{"compound": "HfO2", "system": "O recoil, monoclinic P2_1/c baddeleyite structure with a < b < c and β = 99°, CN = 3 (Hf), 192-atom cell, 0 K, knock-on direction [-0.48 0.21 1], 46° off aiming at a bonded neighbour, line of flight 1.1 Å from the O atom 2.5 Å in front", "method": "r2SCAN molecular dynamics", "maximum kinetic energy of any atom other than the PKA at a recoil energy of 11.9 eV [eV]": 1.5, "maximum kinetic energy of any atom other than the PKA at a recoil energy of 14.3 eV [eV]": 1.8, "maximum kinetic energy of any atom other than the PKA at a recoil energy of 17.2 eV [eV]": 2.1, "maximum kinetic energy of any atom other than the PKA at a recoil energy of 20.6 eV [eV]": 3.0, "maximum kinetic energy of any atom other than the PKA at a recoil energy of 24.8 eV [eV]": 3.7, "maximum kinetic energy of any atom other than the PKA at a recoil energy of 29.7 eV [eV]": 2.8}
{"compound": "BN", "space_group": "F-43m", "system": "B recoil, 4-fold coordinated by N, 184 atoms in the cell, 0 K, knock-on direction ≈3° from [110] and 38° from an outward bond vector, B atom 2.5 Å ahead and 0.1 Å off that line", "method": "r2SCAN molecular dynamics", "maximum kinetic energy of any atom other than the PKA at a recoil energy of 29.7 eV [eV]": 3.6, "maximum kinetic energy of any atom other than the PKA at a recoil energy of 32.6 eV [eV]": 4.5, "maximum kinetic energy of any atom other than the PKA at a recoil energy of 35.7 eV [eV]": 5.6, "maximum kinetic energy of any atom other than the PKA at a recoil energy of 42.8 eV [eV]": 8.3, "maximum kinetic energy of any atom other than the PKA at a recoil energy of 51.4 eV [eV]": 12.2, "maximum kinetic energy of any atom other than the PKA at a recoil energy of 61.6 eV [eV]": 17.1}